DFT results

r2SCAN gives cubic ReO3 an average DOS within approximately ±0.4 eV of the Fermi level of 0.231 states/eV per atom.

rMS-RPBEl gives Hf3CSb (Cmcm) an average DOS within approximately ±0.4 eV of the Fermi level of 0.406 states/eV per atom.